Calculated properties

At the r2SCAN meta-GGA level, In3GaAs2Sb2 (Fmm2) shows a bulk modulus K of 52 GPa.

According to rSCAN, the neutral Re vacancy (site 2 of 2) in ZrRe2 (P63/mmc) (zirconium-rich, 36 atoms/cell) (remark: doubtful: it includes the strain energy of another functional's geometry) has an E_form of 2.85 eV.

According to DFT (PBE), the (100) surface of TiSnO4 (I-4m2) (5.8 Å film) has an IP of 6.41 eV.

At the DFT-LDA level, the Sb4Se3Te3 (010) surface (C2/m) (t_film = 8.3 Å) shows an E_vac − E_CBM of 4.08 eV.